Calculated properties

At the PBEsol level, hexagonal La₂NiCuGe₂ (lanthanum nickel copper germanide) (No. 187) (remark: without LO-TO splitting) shows a highest Γ-point phonon frequency of 235 cm-1.
At the optB88-vdW level, a (110) surface slab of IrPtGe₄ (iridium platinum germanide) (~8 Å thick, outermost Ir replaced by Co) shows an electron work function of 4.8 eV.
According to r2SCAN, Sb substituting for Pb in CaPb4S5 (I4/m) (1 in 12) has a substitution energy E_sub of 2.0 eV.
At the r²SCAN+rVV10 level, monoclinic CrSeI (No. 11) shows an average interlayer distance d of 6.489 Å.